First-principles data

[r²SCAN+rVV10] AuAsSe (space group P2_1/c): density of states effective mass of holes = 1.7 m0, VB effective density of states at 300 K = 5.3e+19 cm^-3, ΔE(VB1–VB2) = 0.01 eV
[r²SCAN+rVV10] Sr6Se5 (space group C2/m): CBM effective mass = 0.56 m0
[r2SCAN] LaAgAu4 (space group F-43m): ratio of absorption cross-section to particle volume for a small sphere suspended in water at wavelengths of 400 to 700 nm = 22 μm²/μm³, ratio of absorption cross-section to particle volume for a small sphere suspended in water at wavelengths of 700 to 1350 nm = 6.2 μm²/μm³
[r2SCAN] PuNaK2F6 (space group P2_1/c): unsigned on-site spin magnetic moment (Pu, w/ SOC) = 4.22 Bohr magnetons, total spin magnetic moment with spin-orbit coupling = 4.86 μB per formula unit
[r2SCAN] Ga4Pd6Ba (space group P-6m2): distance between the nearest palladium and gallium atoms = 2.55 Å, distance between the nearest barium and palladium atoms = 3.29 Å
[r2SCAN] Cu4Ca3 (space group Cmcm): nearest-neighbour Cu–Cu distance = 2.47 Å, distance between the nearest calcium and copper atoms = 2.92 Å
[r2SCAN] ZnCu3Ba4 (space group Pmm2): unscreened Drude plasma frequency ħω_p = 2.78 eV, minimum Drude plasma frequency over polarization directions = 2.41 eV, ħω of the lowest plasmon = 6.80 eV, plasmonic quality factor −ε1/ε2 at 633 nm = 0.75, opaque-surface solar absorptance α_sol = 40 %, T_vis of a 10 nm film = 46 %
[r2SCAN] TiRu4Al3 (space group I4/mmm): number of electrons in occupied 3d states per Ti atom = 2.7, band center ε_3d − EF of occupied Ti states = -2.25 eV, number of electrons in occupied 4d states per Ru atom = 7.5, band center ε_4d − EF of occupied Ru states = -2.17 eV, number of electrons in occupied 3p states per Al atom = 2.1, band center ε_3p − EF of occupied Al states = -3.42 eV
[r2SCAN] ZnPtY2 (space group Fm-3m): unscreened Drude plasma frequency ħω_p = 4.13 eV, ħω of the lowest plasmon = 12.09 eV, plasmonic quality factor −ε1/ε2 at 633 nm = 0.52, opaque-surface solar absorptance α_sol = 40 %, T_vis of a 10 nm film = 55 %, ⟨ε2^inter⟩ (800–2500 nm) = 40
[r²SCAN+rVV10] UMn2K3Se6 (space group C2/m): mean atoms-in-molecules (AIM) basin volume for K = 21.0 Å³, mean atoms-in-molecules (AIM) basin volume for Mn = 13.0 Å³, mean atoms-in-molecules (AIM) basin volume for U = 19.7 Å³, mean atoms-in-molecules (AIM) basin volume for Se = 34.4 Å³
[r2SCAN] RhAg7F12 (space group R-3): distance between the nearest rhodium and fluorine atoms = 1.96 Å, distance between the nearest silver and fluorine atoms = 2.15 Å
[r2SCAN] SnBa2F8 (space group C2/m): effective mass of holes in the c direction = 1.0 m0
[r²SCAN+rVV10] beta-tin selenide: electron effective mass me* along the b direction = 0.073 m0, electron mass parallel to the c-axis = 0.76 m0, electron effective mass along [100] = 1.4 m0
[r²SCAN+rVV10] Au4Sr3Sb4 (space group Immm): interband part of Im ε(ω) at a photon energy of 0.5 eV = 29, interband part of Im ε(ω) at a photon energy of 0.75 eV = 36, interband part of Im ε(ω) at a photon energy of 1 eV = 22, interband part of Im ε(ω) at a photon energy of 1.25 eV = 12, interband part of Im ε(ω) at a photon energy of 1.5 eV = 11, interband part of Im ε(ω) at a photon energy of 2 eV = 16
[r2SCAN] AuAg2Sr (space group Cmcm): unscreened Drude plasma frequency ħω_p = 4.35 eV, minimum Drude plasma frequency over polarization directions = 3.19 eV, ħω of the lowest plasmon = 6.77 eV, plasmonic quality factor −ε1/ε2 at 633 nm = 0.65, opaque-surface solar absorptance α_sol = 35 %, T_vis of a 10 nm film = 32 %
[r²SCAN+U] USr2Rb3O6 (space group C2/m): number of electrons in occupied 2p states per O atom = 5.1, centre of gravity of the occupied O 2p states with respect to the top of the valence band = -2.50 eV